Simulation summary

When the dissociation of adsorbed SiH2I2 into adsorbed SiH2I and I on the Br-covered, Si-terminated TaSi2(10-12) surface (7.9 Br nm⁻²) (surface cell area 1.53 nm²) is calculated with harmonic transition-state theory on RPBE//rev-vdW-DF2 (remark: the layer has a lower arrangement that the search missed; the surface itself rearranges; the layer rearranges into a higher form than its reference, and a lower one may exist; may include a further rebuilding of the surface; only an estimate, as no saddle converged), the log10 of the reactive sticking probability at 300 °C, assuming no blocking by the layer is -39.8.

When the reaction H2O* → OH* + H* on Ru(10-15) precovered with 1.2 dmbd per nm² (1.69 nm² cell, dmbd: 2,3-dimethylbutadiene) is calculated with harmonic transition-state theory on rev-vdW-DF2 (remark: this method missed its lab check on clean surfaces' barriers; any barrier to entering the layer is left out), the log10 of the reactive sticking probability at 300 °C, assuming no blocking by the layer is 0.0.

When the reaction Ru(C6H6)(chd)* → Ru(cyclo[CCHCHCHCHCH])(chd)* + H* on Al-terminated RuAl(100) precovered with 1.2 chd per nm² (1.61 nm² cell, chd: 1,3-cyclohexadiene) is calculated with harmonic transition-state theory on r²SCAN+rVV10//rev-vdW-DF2 (remark: the same calculation in rev-vdW-DF2 missed its lab check on clean surfaces' barriers; the barrier may be too low, as DFT didn't follow the whole path; any barrier to entering the layer is left out; may be too fast, as any rise to the separated fragments isn't counted), the log10 of the reactive sticking probability at 300 °C, assuming no blocking by the layer is -5.2.

When the SiHCl3* → SiHCl2* + Cl* step on CsCl-type RuSi(110) with Ru/Si termination and 16.5 Ru atoms nm⁻² of precoverage (surface cell area 0.97 nm²) is calculated with harmonic transition-state theory on optB88-vdW//rev-vdW-DF2 (remark: the same calculation in rev-vdW-DF2 missed its lab check on clean surfaces' barriers; the program warned about an electronic state; the saddle is mainly another motion than the bond's breaking; further bonds break past the saddle), the log10 of the reactive sticking probability at 300 °C is 0.0.

When the dissociation of adsorbed HCOOH to adsorbed HCOO and H on Ir(211) with 1.6 preadsorbed acetylacetonate ligands per nm² (1.82 nm² cell, acac: acetylacetonate) is calculated with harmonic transition-state theory on r²SCAN+rVV10//rev-vdW-DF2 (remark: the same calculation in rev-vdW-DF2 missed its lab check on clean surfaces' barriers; the layer has a lower arrangement that the search missed; counts from the reactant's rearranged layer; the top may be too high, as its layer is in a higher form than the reactant's; the search may have missed a lower arrangement of the layer; any barrier to entering the layer is left out), the log10 of the reactive sticking probability at 300 °C, assuming no blocking by the layer is 0.0.

When the reaction Ti(CH3CH(CH3)O)4* → Ti(CH3CH(CH3)O)3* + CH3CH(CH3)O* on Si-terminated C54-TiSi2(111) precovered with 7.7 CH3 per nm² (1.82 nm² cell) is calculated with harmonic transition-state theory on r²SCAN+rVV10//rev-vdW-DF2 (remark: the same calculation in rev-vdW-DF2 missed its lab check on clean surfaces' barriers; the surface itself rearranges; the layer rearranges into a higher form than its reference, and a lower one may exist; a lower path, on which other bonds change too, may exist; may be too fast, as any rise to the separated fragments isn't counted), the log10 of the reactive sticking probability at 300 °C, assuming no blocking by the layer is -27.8.

When HCOOH* → HCOO* + H* on Mo(110) precovered with 2.9 (CH3)3CN/nm² (surface cell area 1.75 nm²) is calculated with harmonic transition-state theory on rev-vdW-DF2 (remark: this method missed its lab check on clean surfaces' barriers; any barrier to entering the layer is left out), the log10 of the reactive sticking probability at 300 °C, assuming no blocking by the layer is 0.0.

When the reaction Si2Cl6* → 2 SiCl3* on Si-terminated NbSi2(10-12) precovered with 5.2 I per nm² (1.53 nm² cell) is calculated with harmonic transition-state theory on RPBE//rev-vdW-DF2 (remark: only an estimate, as no saddle converged; may be too fast, as any rise to the separated fragments isn't counted), the log10 of the reactive sticking probability at 300 °C, assuming no blocking by the layer is -29.4.

When the surface reaction Ta(CH3)3Cl2* → Ta(CH3)3Cl* + Cl* on aluminum-terminated Al3Ta(110) precovered with 3.6 CH3CH(CH2)CH3/nm² (surface cell area 1.4 nm²) is calculated with harmonic transition-state theory on RPBE//rev-vdW-DF2 (remark: the barrier may be too high, as the path starts above the reactants' lowest state; the saddle has no imaginary mode on a rigid slab; the layer rearranges into a higher form than its reference, and a lower one may exist; may be too fast, as any rise to the separated fragments isn't counted), the log10 of the reactive sticking probability at 300 °C, assuming no blocking by the layer is -22.4.

When the reaction Rh(CH2CHCHCH2)(Cp)* → Rh(CH2CHCHCH)(Cp)* + H* on Rh(111) precovered with 1.9 (Cp) per nm² (surface cell area 1.57 nm²) is calculated with harmonic transition-state theory on r²SCAN+rVV10//rev-vdW-DF2 (remark: the same calculation in rev-vdW-DF2 missed its lab check on clean surfaces' barriers; the slab's lower magnetic state isn't used; may be too fast, as any rise to the separated fragments isn't counted), the log10 of the reactive sticking probability at 300 °C, assuming no blocking by the layer is 0.0.

We ran harmonic transition-state theory on optB88-vdW//rev-vdW-DF2 on the RhCl(CO)2* → RhCl(CO)* + CO* step on a mixed Al/Rh-terminated RhAl(110) slab carrying 5.9 co-adsorbed CH3 per nm² (surface cell area 1.01 nm²) (remark: the same calculation in rev-vdW-DF2 missed its lab check on clean surfaces' barriers; any barrier to entering the layer is left out; may be too fast, as any rise to the separated fragments isn't counted) and found that its log10 of the reactive sticking probability at 300 °C, assuming no blocking by the layer is 0.0.

We ran harmonic transition-state theory on rev-vdW-DF2 on the surface reaction Al(CH3)2Cl(a) → Al(CH3)2(a) + Cl(a) on the Al termination of θ-CuAl2(001) in the presence of preadsorbed I (6.8 atoms per nm²) (surface cell area 1.46 nm²) (remark: this method missed its lab check on clean surfaces' barriers; the saddle has no imaginary mode on a rigid slab; the surface itself rearranges; any barrier to entering the layer is left out; may be too fast, as any rise to the separated fragments isn't counted) and found that its log10 of the reactive sticking probability at 300 °C, assuming no blocking by the layer is -7.2.